Simulation summary

PBE0@PBE run on BiInSTe2, atomically thin sheet (remark: doubtful) finished: E_vac − E_CBM = 3.99 eV
rev-vdW-DF2 run on TiPtS2Se2 (#156) finished: mass per unit volume = 6.373 g cm⁻³, average nearest-neighbor distance = 2.464 angstrom, unit cell dimension a = 3.571 angstrom, lattice constant c = 10.97 angstrom, average Ti-site bond length (6 nearest neighbors) = 2.516 angstrom